r2SCAN run on Ba4Hf3TiO12 in Amm2 finished: calculated band gap of the nonpolar reference structure = 2.25 eV